DFT results

Formula, Space group, System, Theory, Result
ScAlN2 (scandium aluminum nitride), I41/amd, -, DFT (PBEsol), ΔEf -1.62 eV per atom
PbZnAsI, Pmm2, -, MACE-MPA-0 (machine-learned potential), ΔEf -0.23 eV per atom
orthorhombic yttrium orthoaluminate, -, -, MACE-MPA-0 (machine-learned potential), relative energy vs. the R-3c polymorph -29.03 meV per atom
KLaSn2O6, P4/mmm, +2% biaxial strain in the (110) plane, DFT (PBE), cell volume per atom 14.1 A^3/atom
FePtNi2, Pmma, -1.2% uniaxial strain along [100], RPBE, "near-Fermi-level density of states (DOS, window half-width ≈ 0.2 eV) 0.726 states/eV per atom; spin polarisation in the vicinity of the Fermi level -55.61 %; largest local spin magnetic moment μ_spin 2.975 μ_B"
Ge3Si3N8, R3, "(10-10) biaxial strain, ε∥ = -2.4%, ε⊥ = 0", PET-OMat-S (machine-learned potential), strain-induced change in total energy 21.27 meV per atom; ⟨σ∥⟩ (tension positive) -13.93 GPa
Mo2P3F3, Cmmm, -, DFT (PBE), cell volume per atom 20.7 A^3/atom
Mg4SSe3, P-6m2, -, SCAN, calculated VBM–CBM gap 2.86 eV